At the RPBE ΔSCF on r²SCAN+rVV10 geometries level, a surface Cu atom (bonded to 9 Cu, and to W of the adsorbate; 0.3 Å below the adsorbate-free surface's top heavy atom) beside the adsorbed product of the step WCl5 → WCl4* + Cl* on clean Cu(111) (surface coverage 1.14 nm⁻²) (remark: its lab check passed, but had no case like this; may be in another magnetic state; the product may have lower forms) shows a Cu 2p3/2 binding energy (referenced to the Fermi level, calibrated to one measured line) of 933.04 eV and a Cu 2p3/2 chemical shift referenced to the substrate's own Cu 2p3/2 line of 0.23 eV.